Calculated properties

Within HISS, UFe3B2 (space group P6/mmm, no. 191) is found to have an electronic DOS in a window of about ±0.4 eV centered on the Fermi energy of 0.238 states/eV per atom.

Neutral interstitial vanadium in TiVSn2S8 (space group C2/m, no. 12) (cell size N_atoms = 24) was studied in r²SCAN (remark: doubtful: the average over energy may be far from the value at the Fermi level itself, and can even change the other way), where its electronic DOS in a window of about ±0.4 eV centered on the Fermi energy equals 0.274 states/eV per atom and its spin polarization around the Fermi energy equals 80.06 %.

The point defect Ni_W in D019 WIr3 (substitution level 1/6) was studied in HISS, where its electronic DOS in a window of about ±0.4 eV centered on the Fermi energy equals 0.284 states/eV per atom, its spin polarization around the Fermi energy equals 0.20 %, its total magnetic moment per cell equals 2.006 Bohr magnetons and its largest on-site spin moment equals 1.617 Bohr magnetons.

Within PBEsol, Fe7Co (space group Pmmm, no. 47) is found to have an electronic DOS in a window of about ±0.4 eV centered on the Fermi energy of 0.866 states/eV per atom, a spin polarization around the Fermi energy of 23.68 % and a largest on-site spin moment of 2.525 Bohr magnetons.

The point defect As_Bi (site 3 of 3) in Y4SbBi3 (space group P2/c, no. 13) (substitution level 1/12) was studied in PBEsol (remark: doubtful), where its electronic DOS in a window of about ±0.4 eV centered on the Fermi energy equals 0.165 states/eV per atom.

Y2Co4GaGe3 (space group C222, no. 21) was studied in PBEsol, where its electronic DOS in a window of about ±0.4 eV centered on the Fermi energy equals 0.783 states/eV per atom.

S substituting for Se (next to 2 Sn and 1 V) in a sheet of VSnSe4 (12.5% S) was studied in PBEsol, where its electronic DOS in a window of about ±0.4 eV centered on the Fermi energy equals 0.440 states/eV per atom, its spin polarization around the Fermi energy equals 2.25 %, its total magnetic moment per cell equals 0.758 Bohr magnetons and its largest on-site spin moment equals 0.421 Bohr magnetons.

The point defect Al_Sc in YSc2N3 (space group P-3m1, no. 164) (substitution level 1/8) was studied in vdW-DF, where its electronic DOS in a window of about ±0.4 eV centered on the Fermi energy equals 0.026 states/eV per atom.

The point defect Bi_Sn in IrSn2 (space group Fm-3m, no. 225) (substitution level 1/16) was studied in PBEsol, where its electronic DOS in a window of about ±0.4 eV centered on the Fermi energy equals 0.434 states/eV per atom.

Within HSE12s, the (10-10) Mg2NiSi surface (space group P63/mmc, no. 194) (slab thickness = 3.5 Å) is found to have an electronic DOS in a window of about ±0.4 eV centered on the Fermi energy of 0.365 states/eV per atom.

Within r2SCAN+rVV10, Nb3MoCo8 (space group P3m1, no. 156) is found to have an electronic DOS in a window of about ±0.4 eV centered on the Fermi energy of 1.105 states/eV per atom, a spin polarization around the Fermi energy of -26.88 % and a largest on-site spin moment of 1.825 Bohr magnetons.

Ga substituting for Al in FeAlGe (space group P4/nmm) (1 in 8) was studied in GAM, where its electronic DOS in a window of about ±0.4 eV centered on the Fermi energy equals 0.695 states/eV per atom.